- TaNbCu2Si4 in P4mm: DFT (LDA) density of states within about 0.2 eV of the Fermi energy 0.186 states/eV per atom
- 1T-palladium diselenide in P-3m1, #164, +1% uniaxial strain along [0001]: WC density of states within about 0.2 eV of the Fermi energy 0.415 states/eV per atom, Fermi velocity averaged over the Fermi surface 4.993 10⁵ m/s
- trigonal Ti6P (titanium phosphide) in P-31m, #162: r2SCAN+rVV10 density of states within about 0.2 eV of the Fermi energy 0.582 states/eV per atom
- α-tungsten diphosphide: SG4 density of states within about 0.2 eV of the Fermi energy 0.270 states/eV per atom
- Sr2AgGa in Fm-3m: DFT (LDA) density of states within about 0.2 eV of the Fermi energy 0.734 states/eV per atom, Fermi velocity averaged over the Fermi surface 4.207 10⁵ m/s, Voigt–Reuss–Hill shear modulus 18.18 GPa, VRH-averaged elastic modulus E 47.17 GPa, C11 51.54 GPa, C12 32.35 GPa
- La3CoSn in Pm-3m: r2SCAN+rVV10 density of states within about 0.2 eV of the Fermi energy 0.677 states/eV per atom
- orthorhombic GaBAsSb in Pmm2, #25, at 1.5 GPa: TPSS density of states within about 0.2 eV of the Fermi energy 0.045 states/eV per atom
- hexagonal Zr-Cu-Pd-Al compound Zr3CuPd2Al3 in P-62m, #189: r2SCAN-L density of states within about 0.2 eV of the Fermi energy 0.518 states/eV per atom